DFT results

Within RPBE on r2SCAN geometries, solute Re atoms in cubic platinum dialuminide [Fm-3m, No. 225] (chemical potentials bounded by the elemental phases or spontaneous vacancy formation, competing compounds not considered) (remark: the same calculation in r2SCAN missed its lab check; this route is in doubt) is found to have an equilibrium activation energy of diffusion by Al vacancies, from its most stable site (Pt-rich) of 2.42 eV and an equilibrium activation energy of diffusion by Al vacancies, from its most stable site (Al-rich) of 5.71 eV.